Formula, Space group, System, Functional, Remark, Result
cobalt aluminide, #221, "freestanding 1.84-nm-thick (100)-oriented thin film, 13-layer slab, Al-terminated on both sides", DFT (PBEsol), -, density of states at the Fermi level 0.473 states/(eV atom)
otherwise Cl-passivated Si(001)-(2 × 1) surface, -, "reaction SbH3(g) → SbH2* + H* (dissociative adsorption) at the two atoms of one dimer (bare Si and bare Si), in-plane supercell area of 2.36 nm²", transition-state theory on RPBE//r2SCAN+rVV10, r2SCAN+rVV10 missed its lab check on barriers, log10 of the gas-surface reaction rate per available site (s⁻¹) at a reactant partial pressure of 1 Torr and 1000 °C 2.2; log10(kf/s⁻¹) at 400 °C starting from the adsorbed pre-reaction complex 10.0; log10(kf/s⁻¹) at 600 °C starting from the adsorbed pre-reaction complex 10.7; log10(kf/s⁻¹) at 800 °C starting from the adsorbed pre-reaction complex 11.1; log10(kf/s⁻¹) at 1000 °C starting from the adsorbed pre-reaction complex 11.4
isolated surface vacancy on fcc-Ir(111), -, unreconstructed, DFT (PBEsol), not checked against measurements, E_f (relative to bulk) 1.74 eV
surface-bound CH3CH on silicon-terminated Mo5Si3(110), -, -, optB88-vdW//rev-vdW-DF2, the same calculation in rev-vdW-DF2 missed its lab check, "E_f (vs. CH4(g), H2(g)) 1.16 eV"
"scandium-doped GaN, hexagonal BN-like polymorph with planarity enforced, 16.7% cation-site doping", -, "epitaxially strained to the (0001) plane of the wurtzite phase at -2% biaxial strain, single Ga40Sc8N48 SQS", r2SCAN+rVV10, not checked against measurements, a-axis length 3.170 angstrom; c 5.278 angstrom
divanadium hydride, #141, crystal structure from r2SCAN, DFT (PBEsol), -, mean Fermi velocity vF 4.05 ×10⁵ m/s
a 4-atom Cu cluster on Cu(100), -, "lowest form found, unreacted with the surface", RPBE, "the same calculation in r2SCAN+rVV10 missed its lab check; a larger cell may hold a lower, longer shape", "Eb = [n E_adatom/slab − E_cluster/slab − (n − 1) E_slab]/n 0.26 eV; E_detach (one atom to an isolated adatom) 0.40 eV; energy per atom relative to the bulk metal 0.29 eV; cohesive energy per atom of the adsorbed cluster, including its bonding to the surface, vs. free atoms (positive = bound) 2.75 eV; binding energy relative to separate adsorbed clusters of 2 and 2 atoms (positive if bound) 0.47 eV"
F2 adsorbed on freestanding monolayer h-BN, -, "not dissociated, surface concentration 0.74E14 cm-2", HSE06-D3//r2SCAN+rVV10, "not checked against measurements; at best metastable, as a reacted form is lower in r2SCAN+rVV10", Ead (negative values indicate attraction to the surface) 0.09 eV
amorphous SiO2 with 4.1 OH per nm², -, "reaction O-H* + AlMe2(OiPr) → O-AlMe(OiPr)* + CH4 (AlMe2(OiPr) = isopropoxodimethylaluminium) at a full inhibitor layer of acetic acid (bound by AcOH + OH* → C2H3O2* + H2O; 3.4 per nm²), 1.45 nm² cell, gas at 10 Pa", transition-state theory on r2SCAN+rVV10, not checked against measurements; an unconfirmed saddle; one patch of a glass that a learned potential made; the separated products may be too high; the slab has a lower form; with estimated vibrations, "log10(net TOF / s⁻¹) at 150 °C, without competing reactions 0.5; log10(net TOF / s⁻¹) at 250 °C, without competing reactions 0.2; log10(net TOF / s⁻¹) at 350 °C, without competing reactions -0.2"
gas-phase dissociation Se(iPr)Cl → SeCl + iPr, -, -, r2SCAN-D4//ωB97X-D3(BJ), not checked against measurements, bond dissociation energy D_0 2.32 eV
low-density a-InGaZnO4 model with ρ = 5.24 g·cm⁻³, -, "Ga atom (bonded to 4 O at 1.79 to 1.90 Å) (the lower in coupling of 2 such), defect-free quenched configuration #3", LAK on r2SCAN geometries, "such values missed their lab check; a learned potential made the glass; the sign means little, as η is near 1", C_Q(⁷¹Ga) 14.1 MHz
amorphous HfO2 with 6.7 OH/nm², -, "reaction [C4H9S]* + Ru(EtCp)2 → EtCp* + [C4H9S]Ru(EtCp) (Ru(EtCp)2 = bis(ethylcyclopentadienyl)ruthenium) at a full inhibitor layer of butanethiol (bound by BuSH + OH* → C4H9S* + H2O; 3.3 per nm²), less one molecule per cell,, A = 1.19 nm² per cell", rev-vdW-DF2//r2SCAN+rVV10, not checked against measurements; one patch of a glass that a learned potential made; the separated products may be too high, ΔE_rxn (separated reactants → separated products) 2.75 eV